PBE0@PBE gives the 4H-SiC(10-10) surface (hydrogen-terminated film, 8.0 Å thick) a theoretical direct gap E_g,dir of 4.434 eV. Measurements on bulk SiC (cubic, F-43m) find a smallest direct gap of 6.0 eV (300 K).
r2SCAN gives the (111) surface of NbCd3 [Pm-3m] (4.9 Å film) an E_vac − E_F of 4.2 eV.
HSE06 predicts that ordered Sn0.25Ge0.625Si0.125 [Pm] (remark: doubtful: the step to a band edge, which was taken from another method's bands, may not hold here) has a theoretical bandgap energy of 0.0 eV.
PBE gives ordered Sn0.75Si0.25C [P-43m] an electron effective mass m* of 2.32 mₑ.